First-principles data

| crystal | case | method | remark | ground-state spin multiplicity |
|---|---|---|---|---|
| gaseous HfCl(OMe) | name: chloro(methoxo)hafnium | ωB97M-V//ωB97X-D3(BJ) | the spin-orbit correction may lower a closed shell slightly too much | 1 |
| gaseous ReO2 | name: rhenium dioxide | ωB97M-V//ωB97X-D3(BJ) | - | 4 |
| gaseous Ru(NH2NH)F4 | - | ωB97M-V//ωB97X-D3(BJ) | spin-contaminated | 2 |
| gaseous NO3⁺ | in loosely held pieces, cation of: the neutral radical of the nitrato ligand | ωB97M-V//ωB97X-D3(BJ) | - | 3 |
| gaseous RhMe(CO)⁺ | cation of: carbonyl(methyl)rhodium | ωB97M-V//ωB97X-D3(BJ) | - | 2 |
| gaseous AgS | name: silver monosulfide | ωB97M-V//ωB97X-D3(BJ) | - | 2 |
| gaseous Sn(O)H⁺ | rearranged, cation of: hydridooxotin | ωB97M-V//ωB97X-D3(BJ) | - | 1 |
| gaseous Ni(N2) | name: (dinitrogen)nickel | ωB97M-V//ωB97X-D3(BJ) | - | 1 |
| gaseous Zn(NEt2)⁺ | cation of: (diethylamido)zinc | ωB97M-V//ωB97X-D3(BJ) | the ion is at best metastable | 3 |
| gaseous Ni(allyl)(hfac) | hfac: hexafluoroacetylacetonato | ωB97M-V//PBE0-D3(BJ) | - | 1 |
| gaseous Au(PMe3)⁻ | in loosely held pieces, anion of: (trimethylphosphine)gold | ωB97M-V//ωB97X-D3(BJ) | - | 1 |
| gaseous Ir(thd)(CO)2⁺ | cation of: dicarbonyl(2,2,6,6-tetramethyl-3,5-heptanedionato)iridium | ωB97M-V//ωB97X-D3(BJ) | - | 2 |
| gaseous VOCl2 | - | ωB97M-V//ωB97X-D3(BJ) | - | 2 |
| gaseous MoCl3(PMe3)2 | name: trichlorobis(trimethylphosphine)molybdenum | ωB97M-V//ωB97X-D3(BJ) | - | 4 |
| gaseous Co(iPr-dad)2 | iPr-dad: 1,4-diisopropyl-1,4-diazabutadiene | ωB97M-V//PBE0-D3(BJ) | spin-contaminated | 2 |
| gaseous AlEtCl⁻ | anion of: chloro(ethyl)aluminium | ωB97M-V//ωB97X-D3(BJ) | - | 1 |